Calculated properties

Within r²SCAN+rVV10, Y3AuSe2 in Immm is found to have a field gradient Vzz (Au) of 25.8 ×10²¹ V/m², a field gradient's asymmetry (Au) of 0.58, a quadrupole coupling size (Au) of 342 MHz and a highest NQR line (Au) of 180 MHz.
La6Mg2Ag in C2/m was studied in r2SCAN meta-GGA, where its field gradient Vzz (Mg) equals 0.81 ×10²¹ V/m², its field gradient's asymmetry (Mg) equals 0.12, its quadrupole coupling size (Mg) equals 3.88 MHz, its highest NQR line (Mg) equals 1.16 MHz, its field gradient Vzz (Ag) equals 2.73 ×10²¹ V/m² and its field gradient's asymmetry (Ag) equals 0.37.